compound & symmetry & case & functional & WF [eV] \\
\hline
monoclinic NbTa10 (001) surface & C2/m, #12 & 14.2 Å film & PBEsol & 3.85 \\
tetragonal PtCoFe2 (100) surface & I-4m2, #119 & 7.2 Å film & PBEsol & 4.71 \\